Within PET-MAD-S 1.6 (machine-learned potential), Ba2MgInSi2 in #25 is found to have an average volume per atom of 30.6 A^3/atom.

Within SevenNet-0 (machine-learned potential), K2ZnS2O6 in #166 is found to have an average volume per atom of 14.2 A^3/atom.